{"compound": "trigonal C2Hf3Pb2Zr", "space_group": "P3m1", "method": "r2SCAN meta-GGA", "solar-weighted absorptance of a planar surface [%]": 44, "plasmonic figure of merit −ε′/ε″ at 450 nm": 0.00, "reflectivity at 450 nm [%]": 49, "reflectance contrast between polarisations at 450 nm [points]": 6}
{"compound": "orthorhombic H3TaTi", "space_group": "Pmm2", "method": "r2SCAN meta-GGA", "net magnetization [μB per atom]": 0.00}
{"compound": "Ca2Os2I", "space_group": "P63/mmc", "method": "r2SCAN+rVV10", "net magnetization [μB per atom]": 0.00}
{"compound": "Ra3Ga2Se6", "space_group": "C2/c", "method": "HSE06 hybrid DFT", "calculated band gap [eV]": 2.78}
{"compound": "hexagonal CsH4LiN2", "space_group": "P6_222", "method": "r2SCAN+rVV10", "calculated band gap [eV]": 2.92}
{"compound": "PdAl", "space_group": "P213", "experiment": "PdAl (rhombohedral, R-3): density 7.75 g/cm³ (298 K, X-ray density, X-ray diffraction)", "method": "r2SCAN meta-GGA", "density ρ [g cm⁻³]": 7.71, "energy above the convex hull of competing phases [meV/atom]": -93, "cohesive energy [eV/atom]": 4.78, "D(EF) [per eV per atom]": 0.26}
{"compound": "orthorhombic GePdSc", "space_group": "Pnma", "method": "r2SCAN meta-GGA", "hyperbolic bandwidth [eV]": 0.00, "CIELAB chroma": 2, "L*": 74, "a* value": 1, "yellowness (b*)": 1, "lowest plasma energy Ep over electric-field directions [eV]": 2.61}
{"compound": "hexagonal La2O3", "method": "G0W0 from r2SCAN", "offset of the smallest direct gap above the band gap in G0W0 starting from r2SCAN [eV]": 0.15}
{"compound": "orthorhombic CaLu2O4", "space_group": "Pnma", "method": "r2SCAN meta-GGA", "formation energy [eV/atom]": -3.65}
{"compound": "monoclinic Ga9Rh2", "space_group": "Pc", "method": "r2SCAN meta-GGA", "density ρ [g cm⁻³]": 7.72, "energy above the convex hull of competing phases [meV/atom]": 5, "cohesive energy [eV/atom]": 3.65, "D(EF) [per eV per atom]": 0.22}
{"compound": "monoclinic NbP2", "space_group": "C2/m", "method": "r2SCAN+rVV10", "volume [Å^3/atom]": 16.0}
{"compound": "rhombohedral AlGeLi3", "space_group": "R3m", "method": "r2SCAN meta-GGA", "net magnetization [μB per atom]": 0.00}
{"compound": "Ta2Si", "space_group": "I4/mcm", "method": "r2SCAN meta-GGA", "net magnetization [μB per atom]": 0.00}
{"compound": "monoclinic BBaNdO4", "space_group": "Pm", "method": "r2SCAN meta-GGA", "volume [Å^3/atom]": 15.3}
{"compound": "NaIn4Pb3", "space_group": "P-6m2", "method": "r2SCAN meta-GGA", "formation energy [eV/atom]": -0.04}
{"compound": "trigonal IO6RhSr", "space_group": "P312", "method": "r2SCAN+rVV10", "total (electronic + ionic) dielectric constant": 8.9}
{"compound": "trigonal AsBr3CaSn", "space_group": "P3m1", "method": "r2SCAN+rVV10", "average electron effective mass [m_e]": 0.17}
{"compound": "triclinic Br3Cl2LaO4", "space_group": "P-1", "method": "r2SCAN meta-GGA", "high-frequency dielectric constant": 4.58}
{"compound": "orthorhombic Na2PdTe2", "space_group": "Cmc2_1", "method": "r2SCAN meta-GGA", "high-frequency dielectric constant": 9.01, "minimum optical phonon frequency at q = 0 [cm⁻¹]": 18, "frequency of the highest optical mode at the Γ point (LO–TO splitting included) [cm⁻¹]": 203}
{"compound": "K4Li3Be3(BF4)F12", "space_group": "P3", "method": "r2SCAN+rVV10", "formation energy [eV/atom]": -3.31}
{"compound": "Zn3FeO4", "space_group": "I-42m", "method": "HSE06 hybrid DFT", "calculated band gap [eV]": 0.39}
{"compound": "CaYPd", "space_group": "Pnma", "system": "wavelength: 633, thickness: 10", "method": "PBE, for the best-conducting or the mean polarisation", "energy of the first plasmon for the polarisation of highest conductivity or averaged over polarisations [eV]": 10.61}
{"compound": "LaTiTaO6", "space_group": "P212121", "method": "r2SCAN meta-GGA", "high-frequency dielectric constant": 5.16, "minimum optical phonon frequency at q = 0 [cm⁻¹]": 56, "frequency of the highest optical mode at the Γ point (LO–TO splitting included) [cm⁻¹]": 857, "mean infrared-active phonon frequency [cm⁻¹]": 140}
{"compound": "LuAu2ScO4", "space_group": "P2/m", "method": "r2SCAN meta-GGA", "net magnetization [μB per atom]": 0.00}